Calculated properties

CNNb2 (Imm2, orthorhombic), N_C^{0}, 32-atom cell | DFT (PBEsol) | density of states within about 0.4 eV of the Fermi energy 0.465 states/eV per atom
CoNiPdSi6 (P3m1, trigonal), Ru_Ni, 1 in 4 | r2SCAN meta-GGA (remark: doubtful) | density of states within about 0.4 eV of the Fermi energy 0.219 states/eV per atom
AuSi3Sr (I4mm, tetragonal), V_Si^{0} (5-fold site), 25-atom cell | r2SCAN meta-GGA | density of states within about 0.4 eV of the Fermi energy 0.253 states/eV per atom
C15b CaMgNi4, Cd_Mg, 1 in 4 | DFT (PBEsol) | density of states within about 0.4 eV of the Fermi energy 0.920 states/eV per atom
Ge3Si5W4 (Cm, monoclinic), Mo_W (site 2 of 4), 1 in 12 | optB88-vdW | density of states within about 0.4 eV of the Fermi energy 0.180 states/eV per atom
PtAgCuZn (Pmm2), neutral Zn vacancy, 32-atom cell | r2SCAN meta-GGA | density of states within about 0.4 eV of the Fermi energy 0.321 states/eV per atom
AgCu2Ni3Sn2 (Cmmm, orthorhombic), Zn_Cu (next to 8 Ni and 4 Sn), 25% Zn | r2SCAN meta-GGA | density of states within about 0.4 eV of the Fermi energy 0.396 states/eV per atom
NbScSe2Te2 (Pmn21, orthorhombic) | optB88-vdW | density of states within about 0.4 eV of the Fermi energy 0.415 states/eV per atom
BiCo (P63/mmc, hexagonal), V_Co^{0}, 32-atom cell | r2SCAN meta-GGA | density of states within about 0.4 eV of the Fermi energy 0.847 states/eV per atom
NbWSe4 (P-6m2), neutral W vacancy, 24-atom cell | optB88-vdW | density of states within about 0.4 eV of the Fermi energy 0.726 states/eV per atom
TiCoSi (P31m), neutral Ti vacancy, 27-atom cell | DFT (PBE) | density of states within about 0.4 eV of the Fermi energy 0.740 states/eV per atom
fluorite-type CoSi2, V_Si^{0}, 24-atom cell | DFT-LDA | density of states within about 0.4 eV of the Fermi energy 0.453 states/eV per atom